| crystal | space group | system | method | result | experiment |
|---|---|---|---|---|---|
| tetragonal AuAgCs2Cl6 | No. 123 | - | r2SCAN+rVV10 | magnetization M 0.0 Bohr magnetons per atom | - |
| trigonal TlAlS2O8 | No. 164 | - | HSE | calculated electronic band gap 6.5 eV | - |
| tetragonal SnPbF4 | - | - | G0W0 with spin-orbit coupling | calculated electronic band gap 5.2 eV | SnPbF4 (fluorite, Fm-3m): band gap = 3.5 eV (quenched to room temperature) |
| tetragonal AuAgTi6 | No. 123 | spin-paired calculation | r²SCAN | shear modulus 10 GPa; Young's modulus 30 GPa | - |
| RbAu4Ge4 | I4/m | - | r²SCAN | magnetization M 0.0 Bohr magnetons per atom | - |
| BaPdCl6 | R-3m | - | DD-r2SCANH with spin-orbit coupling | calculated electronic band gap 2.0 eV | - |
| Ba2Zn(BO3)2 | R-3m | - | DD-r2SCANH with spin-orbit coupling | offset of the lowest direct gap above the band gap computed with DD-r²SCANH 0.00 eV | - |
| hexagonal Ge3Sb2O9 | No. 176 | - | r2SCAN+rVV10 | calculated direct gap E_g^dir 3.93 eV | - |
| monoclinic Ca3K2Ge8 | No. 12 | - | r²SCAN | volume 51 Å3/atom | - |
| rhombohedral WZnPb2O6 | No. 146 | - | r2SCAN+rVV10 | magnetization M 0.0 Bohr magnetons per atom | - |
| Cs34Sr7S24 | P1 | - | HSE | calculated electronic band gap 2.9 eV | - |
| VO2(R) | - | - | r2SCAN+U fit to orders, Monte Carlo | Curie temperature from energy mapping 73 K | - |